{"formula": "Ba2VO3H", "sg": "Immm", "xc": "HSE06 hybrid DFT", "largest spin moment on one atom [μB]": 1.548}